Simulation summary

At the ωB97M-V//ωB97X-D3(BJ) level, O loss from SO2Cl⁺ to give SOCl⁺ in the gas phase (remark: not checked against measurements) shows a reaction energy for dissociation at 0 K of 3.16 eV. At the RPBE//rev-vdW-DF2 level, Mo(CO)6/Mo(111) (remark: the same calculation in rev-vdW-DF2 missed its lab check) shows an adsorption energy, with more negative values meaning stronger binding of -1.82 eV and a formation energy taking Mo(s), CH4(g), H2O(g) and H2(g) as the reference states of 9.95 eV.